Calculated properties

silicon-rich amorphous SiN:H containing 13 at.% hydrogen (modeled as Si52N56H16), reaction Si-Si + H2 → Si-H + H-Si of one molecule with one Si-Si bond, at one 2.26 Å bond selected for low transition-state energy, attacked Si coordinated by 3 N and 1 Si, leaving Si by 3 N and 1 Si, its other bonds at 96°, 109° and 122° to the breaking bond / PBE0-D3(BJ) on r²SCAN+rVV10 geometries (remark: barely checked against measurements; the glass is a bond-switching model; probably about 0.2 eV too low, to judge by coupled cluster on molecules; a higher saddle may lie on the way) / reaction barrier measured from the free molecule and the empty glass: 1.82 eV / energy barrier relative to the most stable pre-reaction complex at the bond: 2.01 eV
carbon-doped oxide (SiCOH) with one CH3 for every three Si (amorphous Si30C10O55H30 model), reaction Si-O + HBr → Si-Br + H-O of one molecule with one Si-O bond, mean from a sample of 3 typical bonds / r²SCAN on r²SCAN+rVV10 geometries (remark: barely checked against measurements; the glass is a bond-switching model; probably about 0.2 eV too low, to judge by coupled cluster on molecules; at some sites the attacked bond doesn't fully break; at some sites a higher saddle may lie on the way) / reaction barrier measured from the free molecule and the empty glass: 1.81 eV / energy barrier relative to the most stable pre-reaction complex at the bond: 1.69 eV
hydrogenated amorphous silicon-carbon alloy (a-SiC:H) with 42 at.% H (model composition Si40C44H60), reaction Si-Si + H2S → Si-SH + H-Si of one molecule with one Si-Si bond, at one 2.39 Å bond picked for a low product, with the attacked Si bonded to 2 C and 2 Si, and the leaving Si to 1 H, 2 C and 1 Si at angles of 98°, 116° and 116° to the bond / r²SCAN+rVV10 (remark: barely checked against measurements; the glass is a bond-switching model; other bonds change too; probably about 0.2 eV too low, to judge by coupled cluster on molecules) / reaction barrier measured from the free molecule and the empty glass: 1.90 eV / energy barrier relative to the most stable pre-reaction complex at the bond: 1.59 eV
a-As2Se3, reaction As-As + HCl → As-Cl + H-As of one molecule with one As-As bond, representative site, As–As bond 2.48 Å, attacked As bound to 2 Se and 1 As, leaving As bound to 2 Se and 1 As at 97° and 102° to the bond / rev-vdW-DF2 on r²SCAN+rVV10 geometries (remark: barely checked against measurements; a learned potential made the glass; probably about 0.2 eV too low, to judge by coupled cluster on molecules; the attacked bond doesn't fully break) / reaction barrier measured from the free molecule and the empty glass: 0.97 eV / energy barrier relative to the most stable pre-reaction complex at the bond: 1.18 eV
(2×1)-reconstructed Si(100) carrying one Cl on every dimer atom, etch step (*O)2(*SiCl)SiCl + Cl(g) → (*O)2SiCl2 + *SiCl• (Cl• breaking the Si-Si dimer bond; O inserted in two of its back bonds), A = 1.18 nm² per surface cell / HSE06-D3(BJ)//r²SCAN+rVV10 with a CCSD(T) cluster correction (remark: this method missed its lab check on barriers; a lower path may exist; its electronic state is in doubt; semilocal DFT tends to lower or remove radicals' barriers; without the halogen atom's spin-orbit coupling) / transition state energy with respect to the separated reactants: 0.60 eV
α-cristobalite SiO2(101) with 4.9 single silanols per nm², reaction O-Zr(NMe2)3* + O3 → O-Zr(NMe2)2(NMeCH2-OOOH)* (oxidant's insertion; following O-H* + Zr(NMe2)4 → O-Zr(NMe2)3* + HNMe2; the grafted Zr is bonded to one O and one OH of the surface), 1.63 nm² cell / RPBE//r²SCAN+rVV10 (remark: not checked against measurements; a higher saddle may lie on the way; a lower path may exist; a spin crossing wasn't calculated; one determinant describes ozone poorly; other bonds change too; the starting surface has a lower form) / ETS relative to separated reactants: -0.14 eV / reverse activation energy: 1.39 eV
a-GeS2, reaction S-S + H2O → S-OH + H-S of one molecule with one S-S bond, at a single 2.06 Å bond chosen to give a low transition state, with the attacked S bonded to 1 S and 1 Ge and the departing S bonded to 1 S and 1 Ge at 100° to the bond / rev-vdW-DF2 on r²SCAN+rVV10 geometries (remark: barely checked against measurements; a learned potential made the glass; other bonds change too; probably about 0.2 eV too low, to judge by coupled cluster on molecules; the highest of 2 saddles) / reaction barrier measured from the free molecule and the empty glass: 1.55 eV / energy barrier relative to the most stable pre-reaction complex at the bond: 1.99 eV
borophosphosilicate glass (BPSG) with 3 B and 2 P atoms per 14 Si atoms (Si28B6P4O75 cell), reaction Si-O + HBr → Si-Br + H-O of one molecule with one Si-O bond, attack on Si bonded to 4 O, cleaving one typical 1.61 Å bond to O that bridges 2 Si at 150° / r²SCAN+rVV10 (remark: barely checked against measurements; the glass is a bond-switching model; probably about 0.2 eV too low, to judge by coupled cluster on molecules) / reaction barrier measured from the free molecule and the empty glass: 1.72 eV / energy barrier relative to the most stable pre-reaction complex at the bond: 2.10 eV